Simulation summary

amorphous InGaZnO₄ with one O atom replaced by F, charge -1, as a fluoride ion, with two electrons trapped near it, with F bonded to Zn at 2.13 Å, Zn at 2.16 Å, In at 2.17 Å / r²SCAN (remark: a learned potential made the glass; in a larger cell the conduction band may take its electrons) / largest harmonic vibrational wavenumber with only the defect atoms free to move 388 cm^-1 / Bader charge q_Bader of that F -0.81 e
substitutional F at the O site in a-InGaZnO with In:Ga:Zn = 1:2:1, charge +1, as a fluoride ion, with F bonded to Ga at 1.95 Å, Zn at 2.13 Å, In at 2.29 Å / r²SCAN (remark: a learned potential made the glass) / largest harmonic vibrational wavenumber with only the defect atoms free to move 398 cm^-1 / Bader charge q_Bader of that F -0.79 e
interstitial fluorine in amorphous indium zinc oxide (In:Zn = 1:3), fluoride-type F with two Zn nearest neighbors (1.96, 2.31 Å), defect in the -1 state / r²SCAN (remark: a learned potential made the glass) / largest harmonic vibrational wavenumber with only the defect atoms free to move 371 cm^-1 / Bader charge q_Bader of that F -0.81 e
fluorine substituting for oxygen in amorphous indium zinc oxide with In:Zn = 1:5, charge -1, as a fluoride ion, with two electrons trapped near it, with F bonded to Zn at 1.95 Å, Zn at 2.10 Å, In at 2.16 Å / r²SCAN (remark: a learned potential made the glass; in a larger cell the conduction band may take its electrons) / largest harmonic vibrational wavenumber with only the defect atoms free to move 442 cm^-1 / Bader charge q_Bader of that F -0.81 e
interstitial F in amorphous In-Ga-Zn oxide (In:Ga:Zn = 5:1:3), charge -1, as a fluoride ion, with F bonded to In at 2.23 Å, Zn at 2.24 Å, In at 2.26 Å / r²SCAN (remark: a learned potential made the glass) / largest harmonic vibrational wavenumber with only the defect atoms free to move 331 cm^-1 / Bader charge q_Bader of that F -0.80 e
amorphous indium gallium zinc oxide (In:Ga:Zn = 1:3:2 in atomic ratio) with interstitial fluorine, charge -1, as a fluoride ion, with F bonded to Zn at 2.07 Å, Zn at 2.11 Å, In at 2.16 Å / r²SCAN (remark: a learned potential made the glass) / largest harmonic vibrational wavenumber with only the defect atoms free to move 373 cm^-1 / Bader charge q_Bader of that F -0.80 e
amorphous indium gallium zinc oxide (In:Ga:Zn = 5:1:6 in atomic ratio) with interstitial oxygen, charge -2, as an oxide ion, with O bonded to Ga at 1.96 Å, Zn at 2.00 Å, In at 2.17 Å, In at 2.22 Å / r²SCAN (remark: a learned potential made the glass) / largest harmonic vibrational wavenumber with only the defect atoms free to move 568 cm^-1 / Bader charge q_Bader of that O -1.29 e
fluorine substituting for oxygen in amorphous indium gallium oxide with In:Ga = 2:1, charge -1, as a fluoride ion, with two electrons trapped near it, with F bonded to Ga at 1.92 Å, In at 2.28 Å, In at 2.45 Å / r²SCAN (remark: a learned potential made the glass; in a larger cell the conduction band may take its electrons) / largest harmonic vibrational wavenumber with only the defect atoms free to move 382 cm^-1 / Bader charge q_Bader of that F -0.79 e
interstitial O in amorphous Ga2O3, charge -2, as an oxide ion, with O bonded to Ga at 1.79 Å, Ga at 1.86 Å / r²SCAN (remark: a learned potential made the glass) / largest harmonic vibrational wavenumber with only the defect atoms free to move 653 cm^-1 / Bader charge q_Bader of that O -1.30 e
amorphous indium gallium zinc oxide (In:Ga:Zn = 3:1:1 in atomic ratio) with interstitial fluorine, fluoride-type F with three In nearest neighbors (2.23, 2.34, 2.53 Å), defect in the -1 state / r²SCAN (remark: a learned potential made the glass) / largest harmonic vibrational wavenumber with only the defect atoms free to move 297 cm^-1 / Bader charge q_Bader of that F -0.80 e
substitutional Cl at the O site in a-InGaZnO with In:Ga:Zn = 2:2:1, charge -1, as a chloride ion, with two electrons trapped near it, with Cl bonded to In at 2.56 Å, In at 2.66 Å / r²SCAN (remark: a learned potential made the glass) / largest harmonic vibrational wavenumber with only the defect atoms free to move 248 cm^-1 / Bader charge q_Bader of that Cl -0.66 e
substitutional F at the O site in a-InGaZnO with In:Ga:Zn = 2:1:1, charge -1, as a fluoride ion, with two electrons trapped near it, with F bonded to Ga at 1.91 Å, In at 2.16 Å / r²SCAN (remark: a learned potential made the glass; in a larger cell the conduction band may take its electrons) / largest harmonic vibrational wavenumber with only the defect atoms free to move 422 cm^-1 / Bader charge q_Bader of that F -0.80 e
interstitial O in amorphous In-Ga-Zn oxide (In:Ga:Zn = 2:1:3), charge -2, as an oxide ion, with O bonded to Ga at 1.91 Å, Zn at 1.91 Å, Zn at 1.94 Å, Zn at 2.11 Å / r²SCAN (remark: a learned potential made the glass) / largest harmonic vibrational wavenumber with only the defect atoms free to move 576 cm^-1 / Bader charge q_Bader of that O -1.30 e
substitutional F at the O site in a-InGaZnO with In:Ga:Zn = 2:1:2, fluoride-type F with two In nearest neighbors (2.11, 2.14 Å), defect in the +1 state / r²SCAN (remark: a learned potential made the glass) / largest harmonic vibrational wavenumber with only the defect atoms free to move 476 cm^-1 / Bader charge q_Bader of that F -0.80 e
interstitial O in amorphous In-Ga oxide (In:Ga = 1:5), charge -2, as an oxide ion, with O bonded to Ga at 1.91 Å, Ga at 1.94 Å, In at 2.10 Å / r²SCAN (remark: a learned potential made the glass) / largest harmonic vibrational wavenumber with only the defect atoms free to move 586 cm^-1 / Bader charge q_Bader of that O -1.28 e
interstitial chlorine in amorphous gallium zinc oxide (Ga:Zn = 1:1), charge -1, as a chloride ion, with Cl bonded to Zn at 2.32 Å, Ga at 2.63 Å / r²SCAN (remark: a learned potential made the glass) / largest harmonic vibrational wavenumber with only the defect atoms free to move 245 cm^-1 / Bader charge q_Bader of that Cl -0.69 e